LaRu3Sn2 (P6/mmm) | DFT-PBE | mean density of states in a window of roughly ±0.2 eV centred on E_F 1.117 states/eV per atom | electron spin polarization in an energy window around E_F -16.07 % | largest local magnetic moment (spin contribution) 0.329 μ_B
SrAl2Si2 (P-3m1) | DFT-PBEsol | mean density of states in a window of roughly ±0.2 eV centred on E_F 0.149 states/eV per atom
CaHfNi4Si4 (C2/m), uniaxial strain ∥ [100]: +2% | DFT-PBEsol | mean density of states in a window of roughly ±0.2 eV centred on E_F 0.650 states/eV per atom | total energy per atom referenced to zero strain 2.939 meV per atom | uniaxial tensile stress (negative in compression) 3.419 GPa
Ti3CN2 (Immm) | DFT-PBEsol | mean density of states in a window of roughly ±0.2 eV centred on E_F 0.353 states/eV per atom